## SnO (space group Pmn2₁, orthorhombic)
PBE+D3(BJ) results
ρ: 6.032 g cm⁻³
mean NN distance: 2.153 Å
experiment: SnO (P4/nmm): density = 6.5 g/cm³

## Pb2HfTiO6 (space group P4mm)
DFT (PBEsol) results
ρ: 9.133 g cm⁻³
mean NN distance: 2.044 Å
a: 5.640 Å
lattice parameter c: 4.211 Å
closest interatomic contact involving lead: 2.525 Å

## Ni₂Ge (space group P6₃/mmc, hexagonal)
DFT (PBE) results
ρ: 8.802 g cm⁻³
mean NN distance: 2.401 Å
a: 4.031 Å
lattice parameter c: 5.095 Å
mean Ge-site bond distance (CN = 11): 2.545 Å
experiment: a = 3.95, c = 5.04 Å (NiAs type)

## Al₂NP (space group P3̄m1, trigonal)
r2SCAN meta-GGA results
ρ: 3.545 g cm⁻³
mean NN distance: 2.197 Å
a: 2.972 Å
lattice parameter c: 6.058 Å
mean Al-site bond distance (CN = 3): 2.092 Å

## BAlP2 (space group P3m1)
DFT (PBEsol) results
ρ: 2.623 g cm⁻³
mean NN distance: 2.080 Å
a: 3.488 Å
lattice parameter c: 5.992 Å
mean B-site bond distance (CN = 4): 2.072 Å

## Li₆CS (space group P6̄m2, hexagonal)
DFT (PBEsol) results
ρ: 1.490 g cm⁻³
mean NN distance: 2.151 Å
a: 3.938 Å
lattice parameter c: 7.110 Å
mean radius of the first coordination shell around the lithium site: 2.416 Å

## GaBP₂ (space group P3̄m1, trigonal)
r²SCAN+rVV10 results
ρ: 4.116 g cm⁻³
mean NN distance: 2.190 Å
a: 3.216 Å
lattice parameter c: 12.84 Å
mean Ga-site bond distance (CN = 6): 2.532 Å

## IrPtNi₂Si₄ (space group Pm, monoclinic)
DFT (PBEsol) results
ρ: 9.645 g cm⁻³
mean NN distance: 2.335 Å
a: 5.236 Å
length of lattice vector b: 3.449 Å
lattice parameter c: 5.882 Å
∠(a, c) of the conventional cell: 90.18 °

## Ga₄AsP₃ (space group Amm2, orthorhombic)
DFT (PBE) results
ρ: 4.305 g cm⁻³
mean NN distance: 2.396 Å
a: 3.934 Å
length of lattice vector b: 7.870 Å
lattice parameter c: 11.13 Å
mean P-site bond distance (CN = 4): 2.397 Å

## FeRuP (space group Amm2, orthorhombic)
DFT (PBE) results
ρ: 8.310 g cm⁻³
mean NN distance: 2.297 Å
a: 3.590 Å
length of lattice vector b: 10.45 Å
lattice parameter c: 6.005 Å
mean radius of the first coordination shell around the ruthenium site: 2.646 Å

## RbAlO2 (space group Fd-3m), +2.4% biaxial strain in the (001) plane
DFT (PBEsol) results
ρ: 3.637 g cm⁻³
mean NN distance: 2.128 Å
minimum first-shell distance around Rb: 3.259 Å
largest Rb–ligand distance in the first coordination shell: 3.501 Å
strain along the (001) plane normal: -3.334 %

## InAl₃NAs₃ (space group Cm, monoclinic)
DFT (PBEsol) results
ρ: 4.489 g cm⁻³
mean NN distance: 2.164 Å
a: 7.780 Å
length of lattice vector b: 7.720 Å
lattice parameter c: 6.560 Å
∠(a, c) of the conventional cell: 125.3 °

## Ru4SiGe (space group P-6m2)
DFT (PBEsol) results
ρ: 10.46 g cm⁻³
mean NN distance: 2.479 Å
a: 4.201 Å
lattice parameter c: 5.244 Å
mean radius of the first coordination shell around the ruthenium site: 2.683 Å

## MgAl₂SiO₆ (space group P3̄m1, trigonal)
PBE+D3(BJ) results
ρ: 3.306 g cm⁻³
mean NN distance: 1.805 Å
a: 2.906 Å
lattice parameter c: 13.90 Å
mean Mg-site bond distance (CN = 6): 2.033 Å

## Be₂Si (space group Fm3̄m, cubic), -0.5% (001) biaxial strain
DFT (PBEsol) results
ρ: 2.116 g cm⁻³
mean NN distance: 2.273 Å
minimum first-shell distance around Si: 2.273 Å
largest Si–ligand distance in the first coordination shell: 2.273 Å
strain along the (001) plane normal: 0.604 %

## spinel HgCr₂S₄, +1.5% [001] uniaxial strain
DFT (PBEsol) results
ρ: 5.452 g cm⁻³
mean NN distance: 2.399 Å
minimum first-shell distance around Hg: 2.501 Å
largest Hg–ligand distance in the first coordination shell: 2.501 Å
strain averaged over the two transverse directions: -0.581 %
experiment: unstrained HgCr2S4 (spinel, Fd-3m): density = 5.32 g/cm³

## InGaScN₃ (space group I4mm, tetragonal)
DFT (PBE) results
ρ: 6.226 g cm⁻³
mean NN distance: 2.121 Å
a: 3.107 Å
lattice parameter c: 15.01 Å
mean Sc-site bond distance (CN = 5): 2.206 Å

## TaWSe₃Te (space group P3m1, trigonal)
PBE+D3(BJ) results
ρ: 9.312 g cm⁻³
mean NN distance: 2.599 Å
a: 3.399 Å
lattice parameter c: 13.00 Å
mean Ta-site bond distance (CN = 6): 2.673 Å

## CaHf2O5 (space group Cmcm)
r2SCAN meta-GGA results
ρ: 6.886 g cm⁻³
mean NN distance: 2.046 Å
a: 3.944 Å
length of lattice vector b: 10.69 Å
lattice parameter c: 10.91 Å
mean radius of the first coordination shell around the hafnium site: 1.968 Å

## BaSrFeBiSe₆ (space group F4̄3m, cubic)
DFT (PBE) results
ρ: 5.585 g cm⁻³
mean NN distance: 2.728 Å
a: 10.46 Å
mean Fe-site bond distance (CN = 6): 2.440 Å

## face-centered cubic Pd
DFT (PBE) results
ρ: 11.52 g cm⁻³
mean NN distance: 2.789 Å
a: 3.944 Å
mean Pd-site bond distance (CN = 12): 2.789 Å
experiment: density = 12.02 g/cm³ (cubic, 293 K), a = 3.89 Å (cubic)

## GeO (space group Pmn21)
rev-vdW-DF2 results
ρ: 4.584 g cm⁻³
mean NN distance: 1.942 Å
a: 3.018 Å
length of lattice vector b: 4.544 Å
lattice parameter c: 4.682 Å
mean Ge-site bond distance (CN = 3): 1.958 Å

## In₂B₂N₃P (space group P6̄m2, hexagonal)
rev-vdW-DF2 results
ρ: 4.157 g cm⁻³
mean NN distance: 2.120 Å
a: 3.671 Å
lattice parameter c: 11.10 Å
mean In-site bond distance (CN = 3): 2.119 Å

## ZrNb₂TaN₄ (space group Cm, monoclinic)
DFT (PBE) results
ρ: 9.433 g cm⁻³
mean NN distance: 2.230 Å
a: 12.82 Å
length of lattice vector b: 2.983 Å
lattice parameter c: 5.169 Å
∠(a, c) of the conventional cell: 113.7 °

## cubic PbTiO3 (space group Pm-3m)
r2SCAN meta-GGA results
ρ: 8.231 g cm⁻³
mean NN distance: 2.133 Å
a: 3.940 Å
mean Ti-site bond distance (CN = 6): 1.970 Å
experiment: a = 3.97 Å (cubic); PbTiO3 (P4mm): density = 7.9 g/cm³ (single crystal)

## Sc₂PbSnO₆ (space group Pmn2₁, orthorhombic)
DFT (PBE) results
ρ: 6.574 g cm⁻³
mean NN distance: 2.135 Å
a: 8.016 Å
length of lattice vector b: 5.830 Å
lattice parameter c: 5.532 Å
mean Sn-site bond distance (CN = 6): 2.157 Å

## Zn₂SSe (space group P3m1, trigonal)
DFT (PBEsol) results
ρ: 4.835 g cm⁻³
mean NN distance: 2.350 Å
a: 3.878 Å
lattice parameter c: 6.375 Å
mean Zn-site bond distance (CN = 4): 2.381 Å

## wurtzite InAs (space group P63mc)
DFT (PBE) results
ρ: 5.317 g cm⁻³
mean NN distance: 2.678 Å
a: 4.367 Å
lattice parameter c: 7.174 Å
mean As-site bond distance (CN = 4): 2.680 Å
experiment: a = 4.274 Å (wurtzite); InAs (sphalerite, F-43m): density = 5.71 g/cm³

## cubic perovskite CsMgF₃, +0.8% (001) biaxial strain
DFT (PBEsol) results
ρ: 4.851 g cm⁻³
mean NN distance: 2.261 Å
minimum first-shell distance around Cs: 2.952 Å
largest Cs–ligand distance in the first coordination shell: 2.975 Å
strain along the (001) plane normal: -0.732 %

## Nd₂FeO₄ (space group I4/mmm, tetragonal)
DFT (PBEsol) results
ρ: 7.538 g cm⁻³
mean NN distance: 2.127 Å
a: 3.849 Å
lattice parameter c: 12.15 Å
mean Fe-site bond distance (CN = 4): 1.924 Å

## NbTa3Si4 (space group Pmmm)
r2SCAN meta-GGA results
ρ: 9.896 g cm⁻³
mean NN distance: 2.586 Å
a: 3.556 Å
length of lattice vector b: 3.724 Å
lattice parameter c: 9.479 Å
mean Ta-site bond distance (CN = 12): 2.870 Å

## SnSiCrO₆ (space group R3, rhombohedral)
rev-vdW-DF2 results
ρ: 5.121 g cm⁻³
mean NN distance: 1.841 Å
a: 5.013 Å
lattice parameter c: 13.17 Å
mean Cr-site bond distance (CN = 6): 1.937 Å